compound  space group  system  theory  remark  result
low-density a-InGaZnO4 (ρ = 5.24 g/cm³)  -  Ga atom (bonded to 5 O; 3.59 Å from the defect) at an O vacancy (charge +2; the missing O was bonded to 1 In, 1 Ga and 1 Zn; nearest metals Ga at 2.4 Å, In at 2.5 Å, Zn at 2.6 Å, Ga at 2.8 Å and Zn at 3.3 Å)  HSE06 on r²SCAN geometries  such values missed their lab check; a learned potential made the glass  C_Q (e²qQ/h) of ⁷¹Ga -19.4 MHz
bare NiSi(010), in the setting Pnma, whose b is the shortest axis  -  recoil ejection of Ni from the surface, kick along the outward normal to the Ni atom, which has 3 Ni-Ni and 4 Ni-Si bonds to the surface and lies 0.03 Å below the highest atom, 1.13 nm² cell at 0 K, one trajectory after a recoil of 7.637 eV  r²SCAN molecular dynamics  -  vertical rise Δz of Ni at 10.31 fs 0.51 Å; vertical rise Δz of Ni at 22.11 fs 1.04 Å; vertical rise Δz of Ni at 35.45 fs 1.58 Å; vertical rise Δz of Ni at 47.94 fs 2.02 Å; vertical rise Δz of Ni at 65.15 fs 2.55 Å; vertical rise Δz of Ni at 86.06 fs 3.07 Å
InAl3As4  P-43m  interstitial P, an ordered alloy  r²SCAN with HSE06 band edges  a lower state may be missing  transition level (+/-) above E_v 1.22 eV; transition level (+/-) below E_c 0.93 eV
amorphous SiBCN containing 8 atomic percent hydrogen (modeled as Si28B24N54C8H10)  -  reaction Si-N + HBr → Si-Br + H-N of one molecule with one Si-N bond, at one 1.66 Å bond picked as typical, with the attacked Si bonded to 3 N and 1 C, and the leaving N to 1 B and 1 Si at an angle of 144° to the bond  PBE0-D3(BJ) on r²SCAN+rVV10 geometries  the same calculation in r2SCAN+rVV10 missed its lab check on reaction energies; the glass is a bond-switching model; other bonds change too; this glass's gap and easiest reactions may be those of defects; the molecule splits at another bond first; the attacked bond doesn't fully break  E(product) − E(empty glass) − E(free molecule) 2.13 eV